At the HSE06+D3 level, a sheet of 1T-vanadium dibromide (4-layer stack) (remark: not the ground state) shows a theoretical electronic band gap of 3.87 eV.
At the LDA level, a (100) film of Sn₂ZnPdSr (thickness: approx. 9 Å, indexing: ordered cell, substitution: Ni for outermost Pd) shows a theoretical electronic band gap of 0.00 eV.
According to PBEsol, the (11-20) surface of MgCd4S2Te3 (R3m) (4.4 Å film) has a theoretical electronic band gap of 2.20 eV.
According to PBEsol+DMFT, Zn₂Ni₆C(111) (Fm3̄m) (4.2 Å slab) has a theoretical electronic band gap of 0.00 eV.